First-principles data

copper (Fm-3m), Cl interstitial defect (Cl_i), energetically favored site, chlorine surrounded by 6 Cu, supplied by HCl decomposition giving off H2 by PBEsol on rescaled r²SCAN geometries (remark: not checked against measurements; the small cell strains the interstitial, raising its energy) -> solution energy (without zero-point energy) 5.02 eV, solution energy (with zero-point energy from r2SCAN) 5.02 eV